Compound & Symmetry & Method & Result \\
\hline
NaV$_{2}$O$_{4}$ & Pmmn, orthorhombic & r2SCAN+U & mean Bader charge on sodium atoms 0.90 e; mean Bader charge on vanadium atoms 2.04 e; mean Bader charge on oxygen atoms -1.25 e \\
C$_{12}$H$_{16}$AuS$_{8}$ & P1, triclinic & r2SCAN+rVV10 & mean Bader charge on gold atoms 0.38 e; mean Bader charge on carbon atoms -0.13 e; mean Bader charge on hydrogen atoms 0.04 e; mean Bader charge on sulfur atoms 0.06 e \\